With DD-PBE0 on HSE06 geometries, we obtain for a C_O-Sc_Hf pair in HfZrO4 (hafnium zirconium oxide) [Pc] (polar orthorhombic phase, Hf and Zr in alternate (001) planes, charge +2, spin 1/2, on the O site with 1 Hf and 2 Zr at a mean 2.11 Å, about C1 symmetry, nucleus: Hf with 7 O at 2.02 to 2.30 Å and 1 C at 2.66 Å, 2.66 Å from the atom with the most spin) an integrated spin magnetization in the atom's Voronoi volume of 0.000 electrons.